DFT results

Co2AsPS2 (Pm)
functional: DFT-PBEsol
formation energy referenced to the Pmn21 phases of CoPS and CoAsS: 10.91 meV per atom